methyl-functionalized amorphous SiO2 (model of SiOCH) with 2.8 Si-CH3/nm² and 1.4 OH/nm², MoO2Cl2 adsorbed on a full inhibitor layer of acetylacetone (enol) (bound by Hacac + OH* → C5H7O2* + H2O; 0.7 per nm²), surface cell area 1.45 nm²
functional: transition-state theory on HSE06-D3(BJ)//r²SCAN+rVV10
remark: not checked against measurements; one patch of a glass that a learned potential made; the slab may have a lower form; with estimated vibrations
decadic logarithm of the molecular desorption rate constant in s⁻¹ at 250 °C: 11.4
decadic logarithm of the molecular desorption rate constant in s⁻¹ at 400 °C: 12.5
decadic logarithm of the molecular desorption rate constant in s⁻¹ at 550 °C: 13.2